Compound & Symmetry & Theory & Remark & Energy of mixing from CaGeTe2 and CaSnTe2 in the Pm structure [meV/atom] \\
\hline
triclinic Ca3Sn2GeTe6 & #1 & PBE0 & doubtful: it includes the strain energy of another functional's geometry & 4.422 \\